According to BEEF-vdW, InB3As4 [P-4m2] has a calculated band gap of 0.2 eV.

According to hybrid DFT (HSE06), hexagonal Mg1 Zr3 [P-6m2] has a calculated band gap of 0.0 eV.

At the DFT (LDA) level, tetragonal Ba2 Ge1 O6 Zr1 [P4/mmm] shows a calculated band gap of 1.7 eV.

According to GW (G0W0 from r2SCAN), rhombohedral Al1 In3 Mg2 O8 [R-3m] (in the Cd2In3AlO8 lattice) has a calculated band gap of 3.5 eV.